NbVCu2Ge4 (space group P4mm) / HSE12 / DOS near EF (about ±0.2 eV): 0.112 states/eV per atom
Sn₂PtS₃Te₃ (space group #156) / HSE12s / DOS near EF (about ±0.2 eV): 0.143 states/eV per atom
Hf₂PdAg intermetallic (space group #225) / hybrid DFT (HSE06) / DOS near EF (about ±0.2 eV): 0.908 states/eV per atom / average vF: 4.386 10⁵ m/s
YCuAl₅ intermetallic (space group #123) / HSEsol / DOS near EF (about ±0.2 eV): 0.270 states/eV per atom
WPtAg intermetallic (space group #129), under biaxial strain of +2.4% in the (001) plane / BLYP / DOS near EF (about ±0.2 eV): 0.447 states/eV per atom / energy difference ΔE with respect to the unstrained lattice: 16.38 meV/atom / average of the two in-plane principal stresses (tension taken as positive): 6.030 GPa
YPd₆Al intermetallic (space group #123) / r2SCAN-L / DOS near EF (about ±0.2 eV): 0.676 states/eV per atom
Pd₄Si (palladium silicide) (space group #65) / DFT-LDA / DOS near EF (about ±0.2 eV): 0.438 states/eV per atom
InCrO₂ (indium chromium oxide) (space group #166), under biaxial strain of +0.5% in the (112̄0) plane / DFT (PBEsol) / DOS near EF (about ±0.2 eV): 0.344 states/eV per atom / average vF: 2.516 10⁵ m/s / electron spin polarization in an energy window around EF: 66.62 % / max. atomic spin moment ms: 2.463 μ_B / energy difference ΔE with respect to the unstrained lattice: 0.541 meV/atom / average of the two in-plane principal stresses (tension taken as positive): 1.331 GPa
Y₂RhGe (yttrium rhodium germanide) (space group #38) / DFT (PBEsol) / DOS near EF (about ±0.2 eV): 0.699 states/eV per atom / average vF: 3.141 10⁵ m/s / VRH shear modulus G: 32.94 GPa / E_Hill: 88.36 GPa / VRH Poisson's ratio: 0.341 / polycrystalline longitudinal elastic wave velocity vl: 4.477 km s⁻¹
ScZrRh₂ intermetallic (space group #225) / DFT (PBEsol) / DOS near EF (about ±0.2 eV): 0.780 states/eV per atom / average vF: 4.260 10⁵ m/s
CdZrZn₂ intermetallic (space group #123), cell parameters taken from MgZrZn₂ / hybrid DFT (HSE06) / DOS near EF (about ±0.2 eV): 0.340 states/eV per atom / average vF: 7.027 10⁵ m/s
TaNbMn2 (space group P4/mmm) / DFT (PBEsol) / DOS near EF (about ±0.2 eV): 0.305 states/eV per atom / average vF: 4.623 10⁵ m/s / VRH shear modulus G: 107.5 GPa / E_Hill: 281.9 GPa / elastic constant C11: 483.0 GPa / elastic constant C12: 131.7 GPa
Nb3Sc2Zn (space group P4/mmm), on the lattice of Zr3Sc2Zn / DFT (r2SCAN) / DOS near EF (about ±0.2 eV): 1.023 states/eV per atom
Pt₅GaP (platinum gallium phosphide) (space group #123), uniaxially strained by -1.5% along [110] / r2SCAN+SOC / DOS near EF (about ±0.2 eV): 0.167 states/eV per atom / energy difference ΔE with respect to the unstrained lattice: 3.481 meV/atom / uniaxial stress (tension positive): -5.092 GPa
BaPdGe₃ (barium palladium germanide) (space group #107) / hybrid DFT (HSE06) / DOS near EF (about ±0.2 eV): 0.324 states/eV per atom
Mn₅Cu intermetallic (space group #65) / DFT (PBEsol) (remark: doubtful) / DOS near EF (about ±0.2 eV): 1.207 states/eV per atom / electron spin polarization in an energy window around EF: 22.43 % / max. atomic spin moment ms: 1.625 μ_B
TiRu3 (space group Pm-3m) / r2SCAN+SOC / DOS near EF (about ±0.2 eV): 1.099 states/eV per atom
HfPtNiZn intermetallic (space group #216), under biaxial strain of -1% in the (111) plane / hybrid DFT (HSE06) / DOS near EF (about ±0.2 eV): 0.446 states/eV per atom / average vF: 6.466 10⁵ m/s / energy difference ΔE with respect to the unstrained lattice: 2.755 meV/atom / average of the two in-plane principal stresses (tension taken as positive): -2.705 GPa
MnAl intermetallic (space group #63) / SCAN+rVV10 / DOS near EF (about ±0.2 eV): 0.537 states/eV per atom / average vF: 4.950 10⁵ m/s / electron spin polarization in an energy window around EF: -36.05 % / max. atomic spin moment ms: 3.264 μ_B; vs observed: MnAl (τ, P4/mmm): ordered moment 1.94 μB (for Mn)
Zr₂Mo₂C₃Si (space group #44) / r2SCAN+SOC / DOS near EF (about ±0.2 eV): 0.519 states/eV per atom
CoNi₃ intermetallic (space group #166), under biaxial strain of +0.8% in the (0001) plane / MS-PBEl / DOS near EF (about ±0.2 eV): 1.004 states/eV per atom / average vF: 3.595 10⁵ m/s / electron spin polarization in an energy window around EF: -69.80 % / max. atomic spin moment ms: 1.810 μ_B; vs observed: unstrained CoNi3 (Fm-3m): ordered moment 1.9 μB (for Co, neutron diffraction)
La₂CuSi (lanthanum copper silicide) (space group #47), cell parameters taken from La₂AgSi / DFT (r2SCAN) / DOS near EF (about ±0.2 eV): 0.698 states/eV per atom / average vF: 3.499 10⁵ m/s / directionally averaged bare plasma frequency: 3.485 eV / product of resistivity and electron mean free path, averaged over directions: 21.35 10⁻¹⁶ Ω m²
Cu₂HgSnS₂Te₂ (space group #42) / WC / DOS near EF (about ±0.2 eV): 0.121 states/eV per atom
BaGa₂Si₂ (barium gallium silicide) (space group #164) / hybrid DFT (HSE06) / DOS near EF (about ±0.2 eV): 0.122 states/eV per atom
CdV₄GaC₂ (cadmium vanadium gallium carbide) (space group #187) / DFT-LDA / DOS near EF (about ±0.2 eV): 0.472 states/eV per atom
NbBSe (space group #166), uniaxially strained by +1.5% along [11̄00] / HSE06+D3(BJ) / DOS near EF (about ±0.2 eV): 0.165 states/eV per atom / energy difference ΔE with respect to the unstrained lattice: 2.812 meV/atom / uniaxial stress (tension positive): 4.409 GPa
TiNb₂Mo₃ intermetallic (space group #35), under biaxial strain of +1.2% in the (100) plane / hybrid DFT (HSE06) / DOS near EF (about ±0.2 eV): 0.791 states/eV per atom / energy difference ΔE with respect to the unstrained lattice: 5.334 meV/atom / average of the two in-plane principal stresses (tension taken as positive): 4.400 GPa
YSc₄ intermetallic (space group #139) / PBEsol+SOC / DOS near EF (about ±0.2 eV): 1.796 states/eV per atom
Mo2ReSSe5 (space group Cm), -2.4% biaxial strain in the (001) plane / DFT-LDA / DOS near EF (about ±0.2 eV): 0.420 states/eV per atom
Tl2SnPbSe3 (space group Cm), on the lattice of Tl2SnPbS3 / DFT (r2SCAN) / DOS near EF (about ±0.2 eV): 0.015 states/eV per atom
TiRhCuGa intermetallic (space group #216), under biaxial strain of +1.2% in the (111) plane / r2SCAN+rVV10 / DOS near EF (about ±0.2 eV): 0.753 states/eV per atom / average vF: 3.035 10⁵ m/s / energy difference ΔE with respect to the unstrained lattice: 3.790 meV/atom / average of the two in-plane principal stresses (tension taken as positive): 3.678 GPa
MgY₃N (magnesium yttrium nitride) (space group #221) / TM / DOS near EF (about ±0.2 eV): 1.139 states/eV per atom